compound & symmetry & system & method & DOS within ~0.4 eV of E$_F$ [states/eV per atom] \\
\hline
V$_6$GeSb & Pm$\bar{3}$ & $\mathrm{P_{Sb}}$ center, 1 in 4 & LDA & 1.148 \\
TiRu$_5$Al$_4$ & P4/mmm & $\mathrm{V_{Al}}$[0] center (site 2 of 2), 40-atom cell & HSE06 & 0.567 \\